Computed values

## rhombohedral KNa2InCl6 (space group R-3)
PET-OMAD-S+D3(BJ) (machine-learned potential) results
C44: 13.74 GPa
Voigt-Reuss-Hill Poisson ratio ν_VRH: 0.298
longitudinal wave velocity of the polycrystalline aggregate: 3.805 km s⁻¹
transverse sound velocity vt of the polycrystalline aggregate: 2.041 km s⁻¹
θD from elastic constants: 227.7 K

## tetragonal PbCoCu2O4 (space group P4/mmm)
DFT-r2SCAN results
C44: 11.61 GPa
maximum site-projected spin moment: 1.695 Bohr magnetons

## tetragonal TaNb2Au3 (space group P4/mmm)
MACE-MPA-0 (machine-learned potential) results
C44: 108.6 GPa
Voigt-Reuss-Hill Poisson ratio ν_VRH: 0.348
longitudinal wave velocity of the polycrystalline aggregate: 4.455 km s⁻¹
transverse sound velocity vt of the polycrystalline aggregate: 2.151 km s⁻¹
θD from elastic constants: 276.9 K

## rhombohedral Nb2NiAl3 (space group R-3m)
PET-OMat-S (machine-learned potential) results
C44: 104.8 GPa
Voigt-Reuss-Hill Poisson ratio ν_VRH: 0.218
longitudinal wave velocity of the polycrystalline aggregate: 6.961 km s⁻¹
transverse sound velocity vt of the polycrystalline aggregate: 4.180 km s⁻¹
θD from elastic constants: 557.8 K